Task: estimate the r2SCAN result for AgSnAsS4 (Imma, no. 74).
Answer: ΔE(VB1–VB2) 0.00 eV

Task: estimate the r²SCAN+rVV10 result for Tl3PmAc2Se6 (C2/m, no. 12).
Answer: ΔE(VB1–VB2) 0.98 eV

Task: estimate the r2SCAN result for TaNbO5 (Cc, no. 9).
Answer: ΔE(VB1–VB2) 0.14 eV

Q: What does r2SCAN give for TlSn2SbO8 (Cmmm)?
A: The ΔE(VB1–VB2) is 0.23 eV.

Task: estimate the r²SCAN+rVV10 result for Cs2ThSe3 (C2/m, no. 12).
Answer: ΔE(VB1–VB2) 0.16 eV

Task: estimate the r2SCAN result for Ba2PdF6 (Cmce).
Answer: ΔE(VB1–VB2) 0.00 eV

Task: estimate the r2SCAN result for Li2TlAlO4 (I-42m, no. 121).
Answer: ΔE(VB1–VB2) 0.15 eV

Task: estimate the r²SCAN+rVV10 result for C14H16N2O3 (P-1).
Answer: ΔE(VB1–VB2) 0.46 eV

Task: estimate the r2SCAN result for Ca2Cd2As3 (C2/m, no. 12).
Answer: ΔE(VB1–VB2) 0.23 eV

Q: What does r2SCAN give for K2TlYF6 (R3, no. 146)?
A: The ΔE(VB1–VB2) is 1.56 eV.

Q: What does r2SCAN give for Cs2RbAlH6 (Fm-3m, no. 225)?
A: The ΔE(VB1–VB2) is 0.00 eV.

Q: What does r²SCAN+rVV10 give for BaGa4Se7 (Pc)?
A: The ΔE(VB1–VB2) is 0.00 eV.

Task: estimate the r2SCAN result for K2Tl2SnO6 (C2/m).
Answer: ΔE(VB1–VB2) 0.05 eV

Q: What does r²SCAN+rVV10 give for Cs3Cd2GeCl9 (P-3m1, no. 164)?
A: The ΔE(VB1–VB2) is 1.59 eV.

Q: What does r2SCAN give for Cs2LiAu3F12 (R-3, no. 148)?
A: The ΔE(VB1–VB2) is 0.00 eV.

Task: estimate the r²SCAN+rVV10 result for CsRb2SbCl6 (R3, no. 146).
Answer: ΔE(VB1–VB2) 1.18 eV